When Ba2TaNbO7 (Cm) is calculated with PBEsol, the compression modulus is 55 GPa.